In the lab, unstrained InS (orthorhombic, Pnnm) shows an electron mass of 0.4 m_e.
Task: estimate the DFT (PBEsol) result for InS (space group I4/mcm) (on the lattice of InSe) (remark: doubtful: the gap is so narrow that the bands may be inverted).
Answer: m$_{e}$* 0.36 m0

Task: estimate the DFT (r2SCAN) result for HfTiO$_{4}$ (space group Pmmm) (uniaxial ε_[100] = -3.6%, ε$_{⊥}$ = 0) (remark: doubtful).
Answer: m$_{e}$* 0.86 m0